First-principles data

Task: estimate the r²SCAN+rVV10 result for tetragonal Hf<sub>3</sub>TaMn<sub>4</sub> (P4/mmm, No. 123).
Answer: density of states within about 0.4 eV of the Fermi level 0.874 states/eV per atom, spin polarisation near the Fermi level -60.96 % and largest spin moment on one atom 1.563 μB

Q: What does r²SCAN+D3(BJ) give for orthorhombic Sr<sub>2</sub>Ga<sub>3</sub>(001) (Cmcm, No. 63) (10.8 Å thin film)?
A: The surface energy is 1.03 J/m2.